DFT results

karrooite (magnesium dititanate), (100)-plane biaxial strain: +2%, cell clamped out of plane; SCAN (remark: doubtful); average electron effective mass 2.01 mₑ
Ba<sub>2</sub>HgO<sub>3</sub> [C2/c, No. 15]; MACE-MPA-0 (machine-learned potential); mean atomic volume 20.9 A^3/atom
FeNi<sub>6</sub>Pt [Fm-3m, No. 225], +1.5% isotropic strain within the (001) plane; GGA-PBEsol; mass per unit volume 11.06 g/cm3; nearest-neighbor distance averaged over all atoms 2.507 Å; min. Ni–1NN distance 2.507 Å; maximum first-shell bond length around nickel 2.548 Å; out-of-plane strain normal to (001) -1.800 %
RbKCl2 [P4/mmm]; GGA-PBE; computed lowest direct band-gap energy E<sub>dir</sub> 4.907 eV
Al<sub>3</sub>As<sub>4</sub>In<sub>3</sub>P<sub>2</sub> [Cm, No. 8]; HSE06@PBE; computed lowest direct band-gap energy E<sub>dir</sub> 1.645 eV
sodium germanate [Cmc2<sub>1</sub>, No. 36], +1.5% isotropic strain within the (001) plane; WC; hole effective mass m<sub>h</sub>* harmonically averaged over directions 3.211 mₑ
HgNa<sub>3</sub> [Fm-3m, No. 225], under 4.5 GPa pressure; GGA-PBEsol (remark: without LO-TO splitting); highest optical phonon frequency at Γ 183 cm-1
AlAsPTl [Pmm2, No. 25]; BLYP; lowest zone-centre optic mode frequency (negative when imaginary) 62.03 cm-1